Computed values

| compound | space group | case | theory | remark | a_iso(⁴⁵Sc) [MHz] | axial anisotropic part b of the scandium-45 hyperfine tensor (A∥ = a + 2b) [MHz] |
|---|---|---|---|---|---|---|
| wurtzite GaN | P63mc | Ca on Ga's site next to Sc on Ga's site, charge +1, spin 1, about Cs symmetry, nucleus: Sc with 4 N at 2.02 to 2.08 Å, part of the defect, 4.84 Å from the atom with the most spin | HSE06 hybrid DFT | transition-metal guests' couplings missed their lab check | -0.19 | -0.09 |
| wurtzite AlN | - | Sc-B pair (ScAl–BAl), charge -1, spin 1/2, about C1 symmetry, nucleus: Sc with 5 N at 2.08 to 2.86 Å, part of the defect and with the most spin | HSE06 hybrid DFT | transition-metal guests' couplings missed their lab check; the orbital term is left out, and may be large | 34.0 | 20.3 |
| HfO2 | Pca21, no. 29 | Sc-Mg pair (ScHf–MgHf), charge 0, spin 1/2, about C1 symmetry, nucleus: Sc with 6 O at 2.02 to 2.26 Å, part of the defect, 4.17 Å from the atom with the most spin | PBEsol on HSE06 geometries | transition-metal guests' couplings missed their lab check; a lower, rearranged state exists; the electron may be partly the host's own | -1.57 | 0.77 |
| MgO | Fm-3m | Sc on Mg's site next to interstitial H, charge +1, spin 1/2, about C3v symmetry, nucleus: Sc with 1 H at 1.93 Å and 6 O at 2.11 to 2.13 Å, part of the defect, 1.93 Å from the atom with the most spin | r2SCAN on HSE06 geometries | transition-metal guests' couplings missed their lab check; this charge is never the stable one | -7.53 | 7.96 |
| monoclinic ZrO2 | P21/c | F on O's site next to Sc on Zr's site, charge +1, spin 1/2, on the O site with 3 Zr at a mean 2.09 Å, about C1 symmetry, nucleus: Sc with 6 O at 2.08 to 2.22 Å and 1 F at 2.19 Å, part of the defect, 2.16 Å from the atom with the most spin | r2SCAN on HSE06 geometries | transition-metal guests' couplings missed their lab check | -12.8 | -0.21 |